Computed values

r2SCAN+rVV10 predicts that LiGe2Br5 in Cm has a crystallographic density Dx of 3.95 g/cm3, an E_compound − E_competing phases of 38 meV per atom and a cohesive energy Ec of 2.95 eV per atom.
DFT (r2SCAN) gives the indium gallium vanadium oxide InGaVO4 in R3m (remark: the magnetic order is undecided) a net magnetization of 0.00 μB/atom.
hybrid DFT (HSE06) gives Ag3AsO4 in Pmn21 a net magnetization of 0.00 μB/atom.
hybrid DFT (HSE06) predicts that HgMo2Te4 in P-3m1 has a calculated lowest direct bandgap of 1.50 eV.